With r²SCAN, we obtain for AlDy2Si2 (Immm, no. 71) an atomic volume of 20.2 Å^3/atom.
With r²SCAN, we obtain for Na2Li7As3 (P4/mmm) an atomic volume of 15.7 Å^3/atom.